compound & system & method & remark & result \\
\hline
HfO2:(Al,Nb) in the polar Pca2₁ phase, on 6.25% and 6.25% of cation sites respectively & zero stress, one Hf28Al2Nb2O64 special quasirandom structure (SQS) & r²SCAN+rVV10 & - & ⟨ε^S⟩, static relative permittivity 22.2; ε11^S (static, a = long axis) 18.9; εb at fixed strain (static) 24.2; ε33^S (static, polar axis c) 23.6 \\
anatase TiO2 co-doped with 1 La substituting for Ti and 1 interstitial H per 16 formula units & lowest arrangement found, stress-free, space group Pm, the ideal anatase cell's axes a ≤ b, single domain at 0 K and fixed strain & DFT-LDA & the same calculation in r2SCAN+rVV10 missed its lab check & mean static relative permittivity 38.6; static κ along the a axis 43.1; εb(0) 46.7; static dielectric tensor component εcc 26.1 \\
tetragonal (P42/nmc) ZrO2 with Te on 12.5% of the cation sites & stress-free, one quasi-random Zr28Te4O64 cell & r²SCAN+rVV10 & this method missed its lab check; the tetragonal cell is distorted, and is tetragonal only on average; the cell is held, and may deform if free & ⟨ε^S⟩, static relative permittivity 59.4; lowest principal static dielectric constant at constant strain 21.3; intermediate principal static dielectric constant at constant strain 59.1; largest principal low-frequency dielectric constant, clamped (fixed strain) 97.7 \\
Si-doped monoclinic Hf0.5Zr0.5O2 (P21/c) with 6.25% of cation sites substituted & in-plane lattice fixed to the polar phase's (001) plane at 0% biaxial strain, most stable orientation of this phase, one Hf15Zr15Si2O64 special quasirandom structure & r2SCAN meta-GGA & not checked against measurements; the monoclinic phase is strongly distorted & ⟨ε^S⟩, static relative permittivity 18.3; static relative permittivity perpendicular to the film, strain fixed, long and twofold axes in-plane 21.1; mean optical dielectric constant 4.61; lowest principal static dielectric constant at constant strain 15.6; intermediate principal static dielectric constant at constant strain 18.0; largest principal low-frequency dielectric constant, clamped (fixed strain) 21.2 \\